Calculated properties

beta-cristobalite SiO$_{2}$ [I$\bar{4}$2d, tetragonal] by r2SCAN meta-GGA => minimum optical phonon frequency ω$_{min}$ at the Γ point (imaginary modes negative) 140.3 cm⁻¹
monoclinic MoAs$_{2}$ [C2/m, monoclinic], shear strain of +6.75% between the [001] and [010] directions by GGA-PBEsol => minimum optical phonon frequency ω$_{min}$ at the Γ point (imaginary modes negative) 124.5 cm⁻¹